DFT results

| Crystal | Space group | System | Theory | Remark | Defect formation energy [eV] |
|---|---|---|---|---|---|
| ordered Hf₀.₂₅Ti₀.₇₅N | R-3m | neutral native N interstitial, 32-atom cell, from the pure elements | LDA | doubtful: it includes the strain energy of another functional's geometry | 3.0 |
| ordered Ga₀.₅Al₀.₅N | P3m1 | neutral Al on the Ga site, under +0.5% of biaxial strain in the (0001) plane, 36-atom cell, from the pure elements | WC | doubtful: it includes the strain energy of another functional's geometry | -1.9 |
| ordered Zr₀.₅Ti₀.₅S₂ | P-3m1 | neutral Zr vacancy, 24-atom cell, from the pure elements | vdW-DF-C09 | - | 8.8 |
| Mg6SiGe2 | Immm | neutral H interstitial, 36-atom cell, from the pure elements | LDA | - | 1.1 |
| InAl₂N₃ | Cm | neutral N vacancy (site 3 of 6), 36-atom cell, from the pure elements | PET-OMat-S+D3(BJ) (machine-learned potential) | - | 3.7 |
| rock-salt lead monosulfide | - | neutral Li interstitial, 32-atom cell, Pb-rich | LDA | doubtful: it includes the strain energy of another functional's geometry | -0.8 |
| ordered In₀.₅Al₀.₅Sb | P3m1 | neutral In on the Al site, 36-atom cell, from the pure elements | PET-OMat-S (machine-learned potential) | - | 0.0 |
| Pt₃PdSi₄ | Pm | neutral Pt vacancy (site 1 of 3), 32-atom cell, from the pure elements | PET-OMat-S (machine-learned potential) | - | 1.8 |